Calculated properties

ordered NiIn0.5Al1.5 (Fmm2) by GGA-PBEsol → density 5.857 g/cc, average nearest-neighbor distance 2.505 Å, unit-cell edge length a 4.986 Å, b-axis lattice constant 8.594 Å, c-axis lattice parameter 8.288 Å, average of the 10 shortest interatomic distances from the Ni site 2.529 Å
Si3P4 (I-43d) by GGA-PBEsol → density 2.748 g/cc, average nearest-neighbor distance 2.265 Å, unit-cell edge length a 7.954 Å, average of the 3 shortest interatomic distances from the P site 2.265 Å